DFT results

Compound  Symmetry  Method  Remark  Transverse wave speed cT in a polycrystalline solid [km/s]  Elastic-constant Debye temperature TD [K]
Mg3Cu2Ag3  C222  EAM (force field)  doubtful: it relaxed to a cell whose proportions differ from the given one's by over 8%  1.919  247.6